| formula | space group | system | experiment | functional | remark | result |
|---|---|---|---|---|---|---|
| Ag2BaSe4Ti | I222 | (001) face, 8.4 Å thick layer | - | DFT (LDA) | - | ionisation energy 5.67 eV |
| MgZnO2 | I41/amd | (001) surface, 6.4 Å film | - | DFT (LDA) | doubtful: it includes the strain energy of another functional's geometry | γ_surf 1.25 J m-2 |
| Ga3InS4 | Pm | - | - | DFT-PBEsol | - | orientationally averaged electronic relative permittivity εr,∞ 9.318; polarization-averaged long-wavelength refractive index 3.053 |
| delta′-NNb | - | (10-10) face, 5.1 Å thick layer | - | PET-OMAD-S (machine-learned potential) | - | γ_surf 1.85 J m-2 |
| CrN4NbW2 | P3m1 | S at the N position (site 6 of 8), with 4.17% sulfur | - | r²SCAN+rVV10 | - | average DOS within approximately ±0.4 eV of the Fermi level 0.446 states/eV per atom |
| MoSeTe | Pnma | - | - | PET-OMat-S+D3(BJ) (machine-learned potential) | - | softest optical mode frequency at q = 0 (negative if unstable) 22.85 cm⁻¹ |
| C2Hf3N2Zr | Pmm2 | neutral N vacancy (next to 6 Hf), 32 atoms per supercell, pure elements as reference | - | MACE-MPA-0 (machine-learned potential) | - | E_form 3.86 eV |
| zinc-blende CuCl | F-43m | (110) surface, 11.2 Å film | - | DFT (LDA) | - | ionisation energy 5.66 eV |
| 2H-SeZn | - | (11-20) face, 7.9 Å thick layer | SeZn (F-43m): surface energy 0.6 J/m² ((110) face, fracture energy, fracture experiments) | DFT-PBE | doubtful: it includes the strain energy of another functional's geometry | γ_surf 0.26 J m-2 |
| C2TaV | P4/mmm | (110) face, 6.5 Å thick layer | - | DFT-PBE | - | mean nearest-neighbor separation 2.096 angstrom; film thickness (nucleus to nucleus) 4.494 angstrom; closest atom–atom distance 1.977 angstrom |
| Al2RhRu | P4/mmm | (110) face, 8.5 Å thick layer | - | DFT-PBE | - | mean nearest-neighbor separation 2.563 angstrom; film thickness (nucleus to nucleus) 6.385 angstrom; closest atom–atom distance 2.516 angstrom |
| As2CuGd | P4/nmm | (100) face, 7.9 Å thick layer | - | MACE-MPA-0 (machine-learned potential) | - | γ_surf 0.92 J m-2 |
| BiSb3Se2Te4 | Cm | two-dimensional crystal, 2-layer | - | PBE+D3(BJ) | - | mean nearest-neighbor separation 2.985 angstrom; out-of-plane distance between the outermost atoms 17.02 angstrom; average layer spacing d_avg 9.890 angstrom |
| Ba4Sr | I4/m | (100) surface, 5.4 Å film | - | DFT (r2SCAN) | - | calculated electronic band gap 0.00 eV |
| Ga3Al4PAs6 | Cm | neutral As-on-Al antisite (site 1 of 4), 42-atom cell | - | DFT-PBEsol | doubtful | total spin magnetic moment of the cell 0.102 Bohr magnetons; largest local magnetic moment (spin contribution) 0.010 Bohr magnetons |
| F4KY | - | slab model of the (11-20) surface, with a thickness of about 8 Å, orientation given in the ordered crystal's own axes | - | HSE06@PBE | - | CBM depth below vacuum 0.98 eV |
| La2O7Ti2 | Cmc2_1 | In at the Ti position (site 2 of 2), 1 out of 8 | - | DFT (LDA) | doubtful: it includes the strain energy of another functional's geometry | ΔE_sub 7.49 eV |
| K2PbSiTe4 | C2/m | - | - | DFT (r2SCAN) | - | average DOS within approximately ±0.2 eV of the Fermi level 0.438 states/eV per atom |
| Ge2Se3Sn2Te | Pm | two-dimensional crystal, 1-layer slab | - | GLLB-SC | - | calculated direct gap Eg,dir 1.231 eV |
| monoclinic GaInO3 | C2/m | (100) face, 6.4 Å thick layer | - | HSE06@PBE | doubtful: the step to a band edge, which was taken from another method's bands, may not hold here | ionisation energy 8.00 eV |
| HfN | P6_3mc | (11-20) face, 3.5 Å thick layer | - | DFT-PBE | doubtful: it includes the strain energy of another functional's geometry | γ_surf 0.94 J m-2 |
| Ga2InMn3Ni6 | P-3m1 | - | - | DFT-PBE | - | softest optical mode frequency at q = 0 (negative if unstable) 57.83 cm⁻¹ |
| AlGa2In2Sb5 | C2 | Si at the Ga position (site 2 of 2), 1 out of 6 | - | DFT (LDA) | doubtful: it includes the strain energy of another functional's geometry | ΔE_sub 1.38 eV |
| ilmenite-type CoO3Ti | - | - | - | DFT-PBEsol | - | magnetic moment 0.60 μB per atom |